First-principles data

Q: What does B2GP-PLYP-D3(BJ)//ωB97X-D3(BJ) give for gaseous OF (name: oxygen monofluoride)?
A: The adiabatic IP is 12.68 eV and the adiabatic EA is 2.21 eV.

Q: What does B2GP-PLYP-D3(BJ)//ωB97X-D3(BJ) give for the gas-phase ion-pair formation e⁻ + In(vinyl) → In⁺ + C2H3⁻ + e⁻ (remark: not checked against measurements)?
A: The thermochemical threshold Eth(0 K) is 7.75 eV.